Simulation summary

With r2SCAN, we obtain for the Ga self-interstitial (Ga_i) in InGaZnO4 (No. 10) (q = +1 defect on the In lattice site with d(In–O) = 2.15–2.21 Å (×6), Ga/Zn row-ordered model) (remark: metastable, as the same atoms form a lower defect) a Bader charge of O (mean over 2 atoms 5.5 Å from the defect's centre) of -1.30 e, a Bader charge of O (mean over 2 atoms 5.6 Å from the defect's centre) of -1.30 e and a Bader charge of Zn (one atom 5.7 Å from the defect's centre) of 1.32 e.

With r2SCAN, we obtain for an oxygen divacancy (VO–VO) in α-quartz SiO2 (No. 154) (charge state +2) (remark: the vacancy's electrons may be shared out unevenly) a Bader charge of O (one atom 3.0 Å from the defect's centre) of -1.59 e, a Bader charge of Si (mean over 2 atoms 3.7 Å from the defect's centre) of 3.23 e, a Bader charge of O (one atom 4.3 Å from the defect's centre) of -1.65 e, a Bader charge of Si (one atom 4.8 Å from the defect's centre) of 2.97 e, a Bader charge of O (one atom 5.0 Å from the defect's centre) of -1.61 e and a Bader charge of O (one atom 5.1 Å from the defect's centre) of -1.61 e.